DFT results

AgNi3SbSn2 (Cm, no. 8) was studied in TASK, where its DOS within ~0.2 eV of E_F equals 0.403 states/eV per atom.
Cd2Se5Sn2Zn (R3m, no. 160) (under an applied pressure of 3 GPa) was studied in r2SCAN, where its DOS within ~0.2 eV of E_F equals 0.079 states/eV per atom.
AgCoTi2 (I4/mmm, no. 139) was studied in LDA, where its magnetic moment equals 0.00 Bohr magnetons per atom.
Within vdW-DF, SiSe (Cmc21) is found to have a mean atomic volume of 27.1 Å³/atom.
Within PBEsol, Pb3Se5TeZn3 (P3m1, no. 156) (remark: without LO-TO splitting) is found to have a highest phonon wavenumber at q = 0 (without LO–TO splitting) of 208 1/cm.
Within r2SCAN, Al2CoCu4 (I4mm, no. 107) is found to have a DOS within ~0.2 eV of E_F of 0.396 states/eV per atom, a spin polarisation of the electronic states near the Fermi level of -17.74 % and a maximum site-projected spin moment of 1.829 μ_B.
Within PBEsol, Se8Sn2TiW (C2/m, no. 12) (+1% (001) biaxial strain) (remark: doubtful: the average over energy may be far from the value at the Fermi level itself, and can even change the other way) is found to have a DOS within ~0.4 eV of E_F of 0.470 states/eV per atom.
BeS3SeZn3 (Cm, no. 8) was studied in PET-OMAD-S+D3(BJ) (machine-learned potential), where its mean atomic volume equals 18.1 Å³/atom.